First-principles data

BiTaO4 [P-1, no. 2], (001) facet, terminated by O over Bi, O, O, Ta and O; r²SCAN; average surface stress (fxx + fyy)/2 (positive in tension) 0.2 N/m
AuNb4P2S20 [C2/c, no. 15], (110) facet, terminated by 2 S (out of 3 S) over P (out of Au2P2) and S; r²SCAN+rVV10; E_vac − EF 5.51 eV
SrTiO3 [P4mm, no. 99], oxygen-site nitrogen, site 1b at 0.5 0.5 0.02; r²SCAN with HSE06 band edges (remark: further charges may be stable; By its imaginary polar vibration the perfect crystal would distort at 0 K, and these numbers are for the undistorted form); free-to-bound emission linewidth at room temperature (electron capture in charge state 0) 0.66 eV
gray antimony (Sb), dilute Al impurity; r²SCAN+rVV10 (remark: it replaces Sb); ΔH_sol (elemental solute reference) 0.29 eV; enthalpy of solution at saturation 0.77 eV; solute relaxation volume -13.8 Å³ per solute atom
monoclinic ZrO2, zirconium-site calcium complexed with zirconium-site aluminum; PBE0; E_bind ((Al(Zr)-Ca(Zr)) (q = -3) from Al(Zr) (q = -1) + Ca(Zr) (q = -2), positive = bound) 0.02 eV
SrCaMgSbAs [Cmc21, no. 36], arsenic-site oxygen; r²SCAN+rVV10 with HSE06 band edges; zero-phonon energy for hole capture at a centre of charge 0 1.11 eV; relaxation energy for hole capture in charge state 0 0.42 eV; mean phonon energy of the q → q + 1 hole-capture transition with q = 0 29 meV; lower bound on the HR factor for hole capture at charge 0 14.6; ΔEb (classical, nonradiative hole capture, q = 0) 0.28 eV; luminescence peak if a centre of charge 0 captures a hole radiatively 0.69 eV
Nb3Al2N [P4132, no. 213], (111) facet, terminated by Al over Nb3N and, on the other side, terminated by 3 Al over 3 Nb; r²SCAN; avg. surface energy γs 2.30 J m⁻²; mean surface stress (fxx + fyy)/2 (tension positive) 1.9 N/m
beta-Ga2O3, interstitial oxygen complexed with gallium-site aluminum; HSE06; total magnetization for charge state q = +1 1 μB; total magnetization for charge state q = 0 0 μB; total magnetization for charge state q = -2 0 μB
Ba3Zr2TiO9 [P-3m1], (10-10) surface, ending in half a plane of O over BaTiO, from the bulk band edges; r²SCAN; E_vac − E_VBM 6.06 eV
Nb2S9 [P-1], Br on S's site, site 2i at 0.4 0.09 0.21; r²SCAN+rVV10 with HSE06 band edges; ε(1−/0) − Ev 0.69 eV; Ec − ε(1−/0) 1.35 eV
rhombohedral Sb2Te3 [R-3m], Te on Sb's site, in the growth that favours it most; r²SCAN+rVV10 with HSE06 band edges; defect formation energy of the +1 charge state for EF at the valence band edge 0.50 eV; defect formation energy of the -1 charge state for EF at the valence band edge 0.71 eV
Ba5SrO6 [C2/m, no. 12], strontium-site thulium, in the growth that favours it most; r²SCAN with HSE06 band edges; defect formation energy of the +1 charge state for EF at the valence band edge -3.03 eV; defect formation energy of the 0 charge state for EF at the valence band edge 0.45 eV
Li2PtH6 [Fm-3m, no. 225], lithium-site magnesium; HSE06; ε(0/1+) − Ev 3.86 eV; Ec − ε(0/1+) 0.03 eV
SrOsO3 [Pnma, no. 62], (010) facet, terminated by a half-occupied layer of Os over O; r²SCAN; atom-projected moment m of the Os atoms closest to the surface 0.01 μB
ordered MgSn0.5Si0.5As2 [I-4, no. 82], magnesium vacancy, site 2c at 0 0.5 0.25, in the growth that favours it most; r²SCAN+rVV10 with HSE06 band edges (remark: further charges may be stable); defect formation energy with EF halfway between the VBM and CBM 1.64 eV
ordered MgSe0.2S0.8 [I4/mmm, no. 139], interstitial magnesium, in the growth that favours it most; r²SCAN with HSE06 band edges (remark: further charges may be stable); defect formation energy of the +2 charge state for EF at the valence band edge -1.85 eV
Ag2ZnSiS4 [Pc, no. 7], interstitial hydrogen atom, in the growth that favours it most; r²SCAN with HSE06 band edges; defect formation energy with EF halfway between the VBM and CBM 1.55 eV
Ba2InRuO6 [Fm-3m, no. 225], (100) facet, terminated by O over 2 Ba and, on the other side, terminated by InRuO4 over O; r²SCAN; avg. surface energy γs 1.16 J m⁻²; filled surface-state position with respect to the VB maximum 0.44 eV; onset of empty surface states below the bulk CB edge 0.28 eV; mean surface stress (fxx + fyy)/2 (tension positive) 1.9 N/m
TiS [P-6m2, no. 187], (0001) facet, terminated by a half-occupied layer of S over Ti; r²SCAN; average surface stress (fxx + fyy)/2 (positive in tension) 1.5 N/m
Bi3SbS6 [P21/m, no. 11], (10-2) facet, terminated by S over SbS, from the bulk band edges; HSE06; E_vac − E_VBM 6.03 eV
monoclinic CsSnCl3 [P21/c], (011) surface, ending in Cl over Cl and 2 Cs; r²SCAN+rVV10; filled surface-state position with respect to the VB maximum 0.67 eV; average surface stress (fxx + fyy)/2 (positive in tension) 0.0 N/m
Sr2RhTaO6 [I4/m, no. 87], strontium-site lanthanum, in the growth that favours it most; r²SCAN with HSE06 band edges (remark: further charges may be stable); defect formation energy with EF halfway between the VBM and CBM 0.31 eV
MgZn2O3 [Imm2, no. 44], interstitial oxygen; r²SCAN with HSE06 band edges; unpaired electron count at charge 0 0.00; unpaired electron count at charge -1 1
BaMo3O10 [P21/c], (10-1) surface, ending in 2 O over O, Mo, MoO, O, half a plane of O, Ba, O, Mo, 2 O, O, 2 O, O and Mo, pattern: 2 of 2 that end so, from the bulk band edges; HSE06; conduction band minimum below the vacuum level 5.74 eV